Computed values

- tetragonal BiCoO3 [P4mm]: hybrid DFT (HSE06) high-frequency relative permittivity 5.84, index of refraction (n) 2.42, birefringence 0.065, optical reflectivity at photon energies below Eg 0.172, αel 9.73 Å³ per formula unit
- RbLi2Ga2(BO3)3 [P2/c]: hybrid DFT (HSE06) high-frequency relative permittivity 2.57, index of refraction (n) 1.60, birefringence 0.098, optical reflectivity at photon energies below Eg 0.054, αel 16.3 Å³ per formula unit
- chalcopyrite AgGaSe2 [I-42d]: hybrid DFT (HSE06) high-frequency relative permittivity 6.99, index of refraction (n) 2.64, birefringence 0.034, optical reflectivity at photon energies below Eg 0.204, αel 15.6 Å³ per formula unit; vs experiment: electronic permittivity = 6.8 (chalcopyrite), refractive index = 2.57 (chalcopyrite), size of the birefringence = 0.033 (single crystal, negative uniaxial)
- SrBiCuOSe2 [P21/m]: DFT (r2SCAN) high-frequency relative permittivity 9.10, vibrational part of the static dielectric constant 19.6, index of refraction (n) 3.02, birefringence 0.950, optical reflectivity at photon energies below Eg 0.252, αel 22.9 Å³ per formula unit
- InO [I4/mmm]: hybrid DFT (HSE06) high-frequency relative permittivity 4.78, index of refraction (n) 2.19, birefringence 0.364, optical reflectivity at photon energies below Eg 0.139, αel 4.85 Å³ per formula unit
- 6H-perovskite Ba3TmRu2O9: r2SCAN and HSE06 high-frequency relative permittivity 5.64, vibrational part of the static dielectric constant 17.6, index of refraction (n) 2.37, birefringence 0.532, optical reflectivity at photon energies below Eg 0.166, αel 31.2 Å³ per formula unit
- neptunium bromide NpBr3 [P63/m]: r2SCAN+rVV10 and HSE06 high-frequency relative permittivity 4.48, vibrational part of the static dielectric constant 5.21, index of refraction (n) 2.12, birefringence 0.066, optical reflectivity at photon energies below Eg 0.128, αel 15.3 Å³ per formula unit
- mariinskite (BeCr2O4): hybrid DFT (HSE06) high-frequency relative permittivity 4.46, index of refraction (n) 2.11, birefringence 0.070, optical reflectivity at photon energies below Eg 0.128, αel 8.11 Å³ per formula unit
- Bi4GeS7 [Cm]: hybrid DFT (HSE06) high-frequency relative permittivity 13.2, index of refraction (n) 3.63, birefringence 0.665, optical reflectivity at photon energies below Eg 0.323, αel 56.7 Å³ per formula unit
- SnGeMoO6 [P42nm]: hybrid DFT (HSE06) high-frequency relative permittivity 4.77, index of refraction (n) 2.18, birefringence 0.138, optical reflectivity at photon energies below Eg 0.138, αel 13.1 Å³ per formula unit
- hematophanite-type Pb4Fe3O8Br: r2SCAN+U and HSE06 (remark: has imaginary modes) high-frequency relative permittivity 6.18, index of refraction (n) 2.49, birefringence 0.043, optical reflectivity at photon energies below Eg 0.182, αel 36.6 Å³ per formula unit, largest ωLO among the polar modes 695 cm⁻¹
- AgBiFe2O6(O2) [P1]: hybrid DFT (HSE06) high-frequency relative permittivity 9.41, index of refraction (n) 3.07, birefringence 1.018, optical reflectivity at photon energies below Eg 0.258, αel 27.5 Å³ per formula unit
- Ba4TeSe3 [Pmmm]: r2SCAN and r2SCAN+rVV10 high-frequency relative permittivity 4.96, vibrational part of the static dielectric constant 7.39, index of refraction (n) 2.23, birefringence 0.004, optical reflectivity at photon energies below Eg 0.145, αel 41.2 Å³ per formula unit
- NbCoSn [F-43m]: hybrid DFT (HSE06) high-frequency relative permittivity 20.5, index of refraction (n) 4.52, birefringence 0.000, optical reflectivity at photon energies below Eg 0.407, αel 10.8 Å³ per formula unit
- modified spinel Zn2SiO4: hybrid DFT (HSE06) high-frequency relative permittivity 3.46, index of refraction (n) 1.86, birefringence 0.021, optical reflectivity at photon energies below Eg 0.090, αel 7.44 Å³ per formula unit; vs experiment: refractive index = 1.77 (beta (modified spinel), at 589 nm, greatest principal value); Zn2SiO4 (β): size of the birefringence = 0.009 (at 589 nm)
- CsYHgSe3 [Cmcm]: r2SCAN and r2SCAN+rVV10 high-frequency relative permittivity 5.62, vibrational part of the static dielectric constant 6.94, index of refraction (n) 2.37, birefringence 0.434, optical reflectivity at photon energies below Eg 0.165, αel 26.8 Å³ per formula unit